Calculated properties

crystal	space group	case	method	largest on-site spin moment [μB]	strain energy [meV per atom]	average in-plane normal stress (+ tensile, − compressive) [GPa]
Ag2CoSnS4	I-42m, tetragonal	+0.8% biaxial strain in the (100) plane	HISS	2.648	0.493	0.426